Formula, Symmetry, Theory, "Energy of mixing ΔE_mix (reference states: HfNiSi and HfNiPb, both in space group F-43m) [meV/atom]"
Hf2Ni2PbSi, P-4m2, PBE, 53.39